HSE06+BSE run on α-MgCl2 (R-3m) finished: binding energy of the lowest Q = 0 exciton = 0.623 eV, energy of the lowest optically active exciton = 6.428 eV, RI at 589 nm (incl. excitons) = 1.827 [experimental value: refractive index 1.6]
HSE06+BSE run on orthorhombic TiGeSi2O8 (Immm), -0.8% biaxial strain in the (001) plane finished: binding energy of the lowest Q = 0 exciton = 0.627 eV, RI at 589 nm (incl. excitons) = 2.084